Computed values

Crystal	Space group	System	Method	Formation energy [eV/atom]	measured
tetragonal TaKN$_{2}$	P4/nmm	-	r2SCAN+rVV10	-1.05	-
monoclinic HfLi$_{2}$O$_{3}$	C2/m	-	r2SCAN meta-GGA	-2.97	HfLi2O3 (monoclinic, C2/c): formation enthalpy = -1774 kJ/mol, or -3.0644 eV/atom (298 K)
cubic Mo$_{2}$LiNa$_{3}$O$_{8}$	P4$_{3}$32	-	r2SCAN meta-GGA	-2.25	-
Pb2Ti7SnO20	P2/c	-	r2SCAN+rVV10	-2.75	-
triclinic Ag$_{6}$Ba$_{2}$S$_{5}$	P$\bar{1}$	-	r2SCAN meta-GGA	-0.83	-
rhombohedral YRbS$_{2}$	R$\bar{3}$m	-	r2SCAN meta-GGA	-2.16	-
V2CrB6	P6/mmm	-	r2SCAN meta-GGA	-0.63	-
cubic TiBeCs$_{2}$O$_{4}$	F$\bar{4}$3m	-	r2SCAN meta-GGA	-2.67	-
Sc2BC2	I4/mmm	-	r2SCAN meta-GGA	-0.70	-
ThRuSi3	I4mm	-	r2SCAN+rVV10	-0.76	-
Ac2TlIn	Pm-3m	-	r2SCAN+rVV10	-0.52	-
rhombohedral PdBa$_{2}$	R$\bar{3}$m	-	r2SCAN+rVV10	-0.42	-
cubic PbCl$_{2}$	Fm$\bar{3}$m	-	r2SCAN meta-GGA	-1.38	PbCl2 (Pnma): formation enthalpy = -359.4 kJ/mol (298 K)
orthorhombic ZrAsTe	Immm	-	r2SCAN+rVV10	-1.03	-
alpha-GaCuO$_{2}$	-	-	HSE06+D3	-1.43	-
BaTa2O6	P-31m	-	r2SCAN meta-GGA	-3.27	-
rhombohedral CeBa$_{2}$As$_{2}$H$_{2}$	R$\bar{3}$m	-	r2SCAN+rVV10	-1.11	-
rhombohedral LiClO$_{3}$	R$\bar{3}$	-	optB86b-vdW	-0.77	LiClO3 (phase not stated): formation enthalpy = -87.36 kcal/mol
tetragonal ZnMo$_{4}$B$_{4}$	P$\bar{4}$m2	-	r2SCAN+rVV10	-0.45	-
tetragonal Pb$_{2}$CaI$_{6}$	I$\bar{4}$m2	-	rev-vdW-DF2	-0.82	-
monoclinic BaTlOBr	P2$_{1}$/m	-	rev-vdW-DF2	-1.79	-
orthorhombic BaNa$_{3}$H$_{5}$	Cmcm	-	r2SCAN meta-GGA	-0.36	-
orthorhombic BiSb$_{3}$Se$_{6}$	Pmn2$_{1}$	-	r2SCAN+rVV10	-0.32	-
orthorhombic AlPdTm	Pnma	-	r2SCAN meta-GGA	-0.95	-
tetragonal Al$_{8}$Cr$_{4}$Er	I4/mmm	-	r2SCAN meta-GGA	-0.30	-
ScCuSi	Pnma	-	r2SCAN meta-GGA	-0.69	-
Fe2TiGa	Fm-3m	-	r2SCAN meta-GGA	-0.19	-
U4Ir8Si8H	Fmm2	no spin	r2SCAN meta-GGA	-0.77	-
CaH2P2O7	C2/c	-	r2SCAN meta-GGA	-2.33	-
AlB2-type TaB$_{2}$	P6/mmm	-	r2SCAN meta-GGA	-0.68	formation enthalpy = -209.2 kJ/mol (298 K)
tetragonal Nb$_{5}$SiSb$_{2}$	I4/mcm	-	r2SCAN meta-GGA	-0.45	-
tetragonal Pa$_{2}$C$_{2}$BrCl	P4mm	-	r2SCAN meta-GGA	-1.21	-